Simulation summary

* InGaZnO4 in a low-density amorphous state at 5.53 g/cm³, O atom (bonded to 1 In, 1 Ga and 1 Zn; to 1 In, 1 Ga and 2 Zn without the defect; 2.73 Å from the defect) at an O vacancy (charge +2; the missing O was bonded to 2 In and 1 Ga; nearest metals In at 2.4 Å, In at 2.5 Å, Ga at 2.9 Å, Ga at 3.0 Å and Zn at 3.1 Å): LAK on r2SCAN geometries (remark: such values missed their lab check; a learned potential made the glass) electric quadrupole coupling constant C_Q of the O-17 nucleus 4.40 MHz
* dissociative attachment process e + ZrH3Cl → Cl + ZrH3⁻ in the gas phase: B2GP-PLYP-D3(BJ)//ωB97X-D3(BJ) (remark: not checked against measurements; a ground state's spin is unsure) Eth (thermochemical, 0 K) 4.68 eV
* CH3CH2C(O)CCCHCHCH* + O* → CH3CH2C(O)CCCHCHC* + OH* on Mo(321): harmonic transition-state theory on rev-vdW-DF2 (remark: this method missed its lab check on barriers) log10 of the forward rate coefficient in s⁻¹ per surface site at 200 °C, for unit coverages of the reactants -0.8, log10 of the forward rate coefficient in s⁻¹ per surface site at 300 °C, for unit coverages of the reactants 1.7, log10 of the forward rate coefficient in s⁻¹ per surface site at 400 °C, for unit coverages of the reactants 3.4, common logarithm of the rate constant of the back reaction in s⁻¹ per site, at 300 °C and unit coverages 3.6
* gaseous BS, name: boron monosulfide: ωB97M-V//ωB97X-D3(BJ) (remark: not checked against measurements) IE_v 11.22 eV, adiabatic ionization energy 11.05 eV, EA_v 2.30 eV, VDE of the anion 2.51 eV
* Ir(111) surface with a 1/4 ML (2×2) oxygen overlayer in fcc hollow sites, surface Ir atom (bonded to H and 9 Ir; 1.2 Å below the adsorbate-free surface's top heavy atom; one of 2 alike) beside intact adsorbed SiMe2(NMe2)2, coverage 0.98 per nm²: r2SCAN ΔSCF on r2SCAN+rVV10 geometries (remark: its lab check passed, but had no case like this) Ir 4f7/2 core-level binding energy (CLBE, Fermi-level reference, aligned to one measured peak) 60.27 eV, Ir 4f7/2 relative binding energy (substrate line set to zero) -0.54 eV, initial-state contribution to the Ir 4f7/2 core-level shift relative to the substrate peak -0.57 eV, Ir 4f7/2 core-level shift from the substrate line (final-state part only) 0.03 eV
* monoclinic HfO2 (space group P21/c), interstitial Ni, charge +2, no free-carrier scattering, 1e20 defects/cm³, averaged over directions: PBEsol (partly with r2SCAN force constants) + T-matrix and Boltzmann transport (remark: the same calculation in r2SCAN missed its lab check on dopants that give free carriers; the defect's scattering is probably a little low; the host's anharmonic force constants fit less well than usual) κL at 200 K 17.3 W/(m K), κL at 400 K 8.57 W/(m K), κL at 600 K 5.91 W/(m K)
* 4H-SiC (space group P63mc), (N_i–P_C) defect complex, in its lowest form at each charge: DD-r2SCAN (remark: not checked against measurements) lowest principal value of the force dipole tensor at defect charge q = 0 (positive when it dilates the crystal) 20.8 eV, intermediate eigenvalue of the elastic dipole tensor in charge state 0 (positive for lattice expansion) 25.8 eV, maximum eigenvalue of the elastic dipole tensor Pij for q = 0 (positive = expansive) 48.3 eV
* Ge-H scission by F⁻(aq) (SiGe model cluster: Ge(SiH3)2(OH)-H), 3 further explicit waters, etchant at 1 mol/L, associative path: ωB97M-V/SMD//B3LYP-D4 (remark: this method missed its lab check; the change with temperature is unreliable; ωB97M-V's barriers for Ge and SiGe are far above those from measured etch rates) ΔG‡ at 80 °C (maximum rise in G from the reactants or any prior minimum) 156.4 kJ mol⁻¹, log10 of the pseudo-first-order Eyring rate constant per bond in s⁻¹ at 80 °C and 1 mol/L etchant -10.3
* the reaction NH2NH* → NH2* + NH* on Cu(111): harmonic transition-state theory on rev-vdW-DF2 (remark: this method missed its lab check on barriers) log10(kf/s⁻¹) at 200 °C 4.2, log10(kf/s⁻¹) at 300 °C 5.9, log10(kf/s⁻¹) at 400 °C 7.1, common logarithm of the rate constant of the back reaction in s⁻¹ per site, at 300 °C and unit coverages -0.5
* wurtzite Al0.75Sc0.25N with Ga on 16.7% of the cation sites, (0001) film at -3% biaxial strain, one quasi-random Al28Sc12Ga8N48 cell, lowest unconstrained path found for polarization reversal in 48 formula units: HSE06 on r2SCAN+rVV10 geometries (remark: not checked against measurements) switching barrier Eb 89.4 meV per formula unit
* Ru(CH3) on Ru(0001): r2SCAN+rVV10//rev-vdW-DF2 (remark: the same calculation in rev-vdW-DF2 missed its lab check) formation energy referenced to solid Ru and gas-phase CH4 and H2 1.38 eV
* NH3 adsorbed on Rh(111) precovered with 2.0 CH2CHCH2 per nm², 1.01 nm² cell: rev-vdW-DF2 shortest interfacial N–Rh bond, adsorbate N to surface Rh 2.15 Å, nitrogen–hydrogen bond length in the adsorbate 1.02 Å